When an ultrathin sheet of rhombohedral As₂Se₃ (R3̄m, no. 166) (1-layer slab) is calculated with HSE06, the electron affinity is 4.40 eV. When a neutral phosphorus-on-indium antisite defect (next to 3 As and 1 P) in trigonal In₂AlP₂As (P3m1, no. 156) (relative to the pure elements, supercell of 24 atoms) is calculated with PBE, the formation enthalpy is 1.80 eV.